DFT results

KMgF₃ (100) (Pm3̄m)/SnO (001) (P4/nmm) interface
functional: r2SCAN+rVV10 with HSE06 band edges
valence band offset ΔE_v (positive if lower in the substrate): -4.54 eV
conduction band offset ΔE_c (positive if lower in the substrate): 5.02 eV

Im-3m Fe(100) on Fd-3m ZnAl2O4(100)
functional: r2SCAN+rVV10
shortest nearest-neighbour distance across the interface: 1.83 angstrom
dipole-induced potential shift at the interface: -3.08 eV